DFT results

| Compound | Symmetry | Method | Result |
|---|---|---|---|
| NbS2 | R-3m | LDA (VWN) | DOS near EF (about ±0.2 eV) 0.587 states/eV per atom; mean Fermi speed 4.402 10⁵ m/s |
| GaBNAs | No. 156 | PW91 | DOS near EF (about ±0.2 eV) 0.206 states/eV per atom |